First-principles data

1. amorphous In-Ga-Zn oxide (In:Ga:Zn = 1:3:2), O atom (bonded to 1 In and 2 Ga; 2.70 Å from the defect) at interstitial H (charge -1; as H on metal; nearest metals In at 1.8 Å, Ga at 2.7 Å, Ga at 2.7 Å, Zn at 2.8 Å and Zn at 2.9 Å): LAK on r2SCAN geometries (remark: such values missed their lab check; a learned potential made the glass; usually not the lowest form at this charge) ¹⁷O QCC (C_Q) 5.38 MHz
2. amorphous oxide with a metal composition of In:Ga:Zn = 4:2:3, O atom (bonded to 3 In and 1 Zn; 3.11 Å from the defect) at an O vacancy (charge +2; the missing O was bonded to 2 In, 1 Ga and 1 Zn; nearest metals Ga at 2.0 Å, In at 2.1 Å, In at 2.5 Å, Zn at 2.6 Å and Zn at 3.2 Å): LAK on r2SCAN geometries (remark: such values missed their lab check; a learned potential made the glass) ¹⁷O QCC (C_Q) -1.70 MHz
3. amorphous oxide with a metal composition of In:Ga:Zn = 2:1:2, O atom (bonded to 2 In, 1 Ga and 1 Zn at 1.91 to 2.32 Å), defect-free, quenched sample 2: r2SCAN with semicore states (remark: such values missed their lab check; a learned potential made the glass; the sign means little, as η is near 1) ¹⁷O QCC (C_Q) 2.68 MHz
4. reduced-density amorphous InGaZnO$_4$ (ρ = 5.53 g cm⁻³), O atom (bonded to 2 In and 2 Zn; 2.95 Å from the defect) at an O vacancy holding one H (charge -1; as H on metal; the missing O was bonded to 1 In and 2 Ga; nearest metals Ga at 1.6 Å, In at 2.3 Å, Ga at 2.6 Å, Zn at 3.5 Å and Ga at 3.5 Å): HSE06 on r2SCAN geometries (remark: such values missed their lab check; a learned potential made the glass; metals trap two of the electrons, and in HSE06 such forms are almost never as stable as charge +1; includes a lasting rearrangement of the glass) ¹⁷O QCC (C_Q) -4.39 MHz
5. amorphous In-Ga-Zn oxide (In:Ga:Zn = 3:1:1), O atom (bonded to 3 In and 1 Zn; 3.98 Å from the defect) at interstitial H (charge +1; as a hydroxyl; nearest metals In at 2.4 Å, In at 2.8 Å, Zn at 2.8 Å, In at 2.8 Å and In at 2.9 Å): LAK on r2SCAN geometries (remark: such values missed their lab check; a learned potential made the glass) ¹⁷O QCC (C_Q) 2.25 MHz
6. amorphous In-Zn oxide (In:Zn = 1:1), O atom (bonded to 2 In and 2 Zn; 2.39 Å from the defect) at an O vacancy holding one H (charge +1; as H on metal; the missing O was bonded to 3 In and 1 Zn; nearest metals In at 2.0 Å, In at 2.3 Å, In at 2.5 Å, Zn at 2.6 Å and Zn at 2.6 Å): LAK on r2SCAN geometries (remark: such values missed their lab check; a learned potential made the glass) ¹⁷O QCC (C_Q) 1.15 MHz
7. amorphous In-Zn oxide (In:Zn = 5:1), O atom (bonded to 3 In and 1 Zn; 3.18 Å from the defect) at an O vacancy (charge 0; the missing O was bonded to 4 In; nearest metals In at 1.8 Å, In at 2.0 Å, In at 2.8 Å, In at 2.8 Å and In at 3.7 Å): LAK on r2SCAN geometries (remark: such values missed their lab check; a learned potential made the glass; the structure isn't a minimum in HSE06; it may ionize in a larger cell; includes a lasting rearrangement of the glass) ¹⁷O QCC (C_Q) -2.58 MHz
8. amorphous In-Ga-Zn oxide (In:Ga:Zn = 2:2:1), O atom (bonded to 1 In, 1 Ga and 2 Zn at 1.91 to 2.08 Å), defect-free, quenched sample 2: r2SCAN with semicore states (remark: such values missed their lab check; a learned potential made the glass) ¹⁷O QCC (C_Q) -1.88 MHz
9. amorphous In-Zn-O with In:Zn = 1:5, O atom (bonded to 3 In and 1 Zn; to 3 In and 2 Zn without the defect; 2.82 Å from the defect) at interstitial H (charge -1; as a hydroxyl; nearest metals Zn at 2.4 Å, Zn at 2.5 Å, Zn at 2.5 Å, Zn at 2.5 Å and Zn at 2.6 Å): LAK on r2SCAN geometries (remark: such values missed their lab check; a learned potential made the glass; it may ionize in a larger cell; metals trap two of the electrons, and in HSE06 such forms are almost never as stable as charge +1) ¹⁷O QCC (C_Q) -1.71 MHz
10. amorphous oxide with a metal composition of In:Ga:Zn = 5:1:3, O atom (bonded to 2 Ga and 1 Zn; 3.30 Å from the defect) at an O vacancy (charge +2; the missing O was bonded to 1 Ga and 2 Zn; nearest metals Zn at 2.4 Å, Zn at 2.5 Å, Ga at 2.7 Å, In at 2.9 Å and Ga at 3.4 Å): LAK on r2SCAN geometries (remark: such values missed their lab check; a learned potential made the glass) ¹⁷O QCC (C_Q) 5.03 MHz
11. amorphous oxide with a metal composition of In:Ga:Zn = 2:1:1, O atom (bonded to 2 In and 1 Zn at 1.90 to 2.06 Å), defect-free, quenched sample 1: HSE06 on r2SCAN geometries (remark: such values missed their lab check; a learned potential made the glass) ¹⁷O QCC (C_Q) 5.01 MHz
12. amorphous Ga-Zn-O with Ga:Zn = 1:1, O atom (bonded to 2 Ga and 1 Zn; 3.62 Å from the defect) at interstitial H (charge -1; as a hydroxyl; nearest metals Ga at 2.5 Å, Ga at 2.5 Å, Zn at 2.5 Å, Zn at 2.6 Å and Zn at 2.8 Å): LAK on r2SCAN geometries (remark: such values missed their lab check; a learned potential made the glass; metals trap two of the electrons, and in HSE06 such forms are almost never as stable as charge +1) ¹⁷O QCC (C_Q) 5.28 MHz
13. amorphous oxide with a metal composition of In:Ga:Zn = 5:1:6, O atom (bonded to 1 In and 3 Zn; 3.04 Å from the defect) at an O vacancy (charge +2; the missing O was bonded to 2 In and 2 Zn; nearest metals Zn at 2.0 Å, Zn at 2.4 Å, In at 2.4 Å, In at 2.7 Å and Zn at 3.0 Å): LAK on r2SCAN geometries (remark: such values missed their lab check; a learned potential made the glass) ¹⁷O QCC (C_Q) -2.12 MHz
14. amorphous In-Ga-O with In:Ga = 1:2, O atom (bonded to 4 Ga; 2.42 Å from the defect) at interstitial H (charge -1; as H on metal; nearest metals Ga at 1.5 Å, Ga at 2.1 Å, In at 2.8 Å, Ga at 2.8 Å and In at 2.9 Å): r2SCAN meta-GGA (remark: such values missed their lab check; a learned potential made the glass; usually not the lowest form at this charge) ¹⁷O QCC (C_Q) 1.98 MHz, asymmetry parameter η of the electric field gradient tensor 0.51
15. amorphous In-Zn-O with In:Zn = 1:2, O atom (bonded to 2 In and 2 Zn; 3.67 Å from the defect) at interstitial H (charge +1; as a hydroxyl; nearest metals Zn at 2.3 Å, In at 2.6 Å, In at 2.8 Å, In at 2.9 Å and Zn at 3.2 Å): HSE06 on r2SCAN geometries (remark: such values missed their lab check; a learned potential made the glass) ¹⁷O QCC (C_Q) -1.52 MHz
16. amorphous In-Ga-O with In:Ga = 2:1, O atom (bonded to 4 In at 2.08 to 2.32 Å), defect-free, quenched sample 2: LAK on r2SCAN geometries (remark: such values missed their lab check; a learned potential made the glass) ¹⁷O QCC (C_Q) -1.86 MHz
17. amorphous oxide with a metal composition of In:Ga:Zn = 1:1:2, O atom (bonded to 1 In, 1 Ga and 1 Zn; 3.31 Å from the defect) at an O vacancy holding one H (charge +1; as H on metal; the missing O was bonded to 1 Ga and 2 Zn; nearest metals Zn at 1.7 Å, Zn at 1.8 Å, Ga at 2.6 Å, Zn at 3.1 Å and Ga at 3.2 Å): r2SCAN meta-GGA (remark: such values missed their lab check; a learned potential made the glass) ¹⁷O QCC (C_Q) 6.03 MHz, asymmetry parameter η of the electric field gradient tensor 0.15
18. amorphous-phase In$_2$O$_3$, O atom (bonded to 3 In; 3.96 Å from the defect) at an O vacancy holding two H (charge 0; as two H on metals; the missing O was bonded to 4 In; nearest metals In at 2.1 Å, In at 2.4 Å, In at 2.7 Å, In at 2.8 Å and In at 3.5 Å): HSE06 on r2SCAN geometries (remark: such values missed their lab check; a learned potential made the glass; includes a lasting rearrangement of the glass) ¹⁷O QCC (C_Q) 5.11 MHz
19. amorphous oxide with a metal composition of In:Ga:Zn = 4:1:1, O atom (bonded to 3 In and 1 Zn; 3.87 Å from the defect) at an O vacancy holding two H (charge +2; as one H on metal and a hydroxyl; the missing O was bonded to 3 In and 1 Ga; nearest metals In at 2.2 Å, In at 2.2 Å, In at 2.3 Å, Ga at 2.4 Å and In at 3.1 Å): LAK on r2SCAN geometries (remark: such values missed their lab check; a learned potential made the glass) ¹⁷O QCC (C_Q) 1.41 MHz
20. amorphous oxide with a metal composition of In:Ga:Zn = 3:1:2, O atom (bonded to 4 In; 3.11 Å from the defect) at interstitial H (charge +1; as a hydroxyl; nearest metals Zn at 2.2 Å, Ga at 2.5 Å, In at 2.6 Å, In at 2.9 Å and In at 2.9 Å): r2SCAN meta-GGA (remark: such values missed their lab check; a learned potential made the glass) ¹⁷O QCC (C_Q) 1.70 MHz, asymmetry parameter η of the electric field gradient tensor 0.84
21. amorphous oxide with a metal composition of In:Ga:Zn = 10:1:1, O atom (bonded to 3 In and 1 Zn; 3.08 Å from the defect) at an O vacancy (charge 0; the missing O was bonded to 3 In; nearest metals In at 1.3 Å, In at 1.9 Å, In at 2.5 Å, In at 3.6 Å and In at 3.6 Å): HSE06 on r2SCAN geometries (remark: such values missed their lab check; a learned potential made the glass; includes a lasting rearrangement of the glass) ¹⁷O QCC (C_Q) 2.45 MHz
22. amorphous In-Ga-O with In:Ga = 3:1, O atom (bonded to 3 In at 2.03 to 2.13 Å), defect-free, quenched sample 3: HSE06 on r2SCAN geometries (remark: such values missed their lab check; a learned potential made the glass) ¹⁷O QCC (C_Q) 4.77 MHz
23. amorphous oxide with a metal composition of In:Ga:Zn = 2:1:3, O atom (bonded to 3 In; to 4 In without the defect; 3.30 Å from the defect) at interstitial H (charge +1; as a hydroxyl; nearest metals Zn at 2.5 Å, In at 2.7 Å, In at 2.7 Å, In at 2.7 Å and Zn at 2.9 Å): HSE06 on r2SCAN geometries (remark: such values missed their lab check; a learned potential made the glass; includes a lasting rearrangement of the glass) ¹⁷O QCC (C_Q) 5.40 MHz
24. amorphous In-Ga-O with In:Ga = 1:1, O atom (bonded to 1 In and 2 Ga at 1.86 to 2.07 Å), defect-free, quenched sample 1: r2SCAN with semicore states (remark: such values missed their lab check; a learned potential made the glass) ¹⁷O QCC (C_Q) 5.69 MHz